Q: What does HSE06 hybrid DFT give for the (010) surface of MnP2O7 in P21/c (ending in O over O, from the bulk band edges)?
A: The electron affinity is 6.14 eV.

Q: What does r2SCAN meta-GGA give for scheelite hafnium germanate(101) (O termination above Ge, from the bulk band edges)?
A: The electron affinity is 3.26 eV.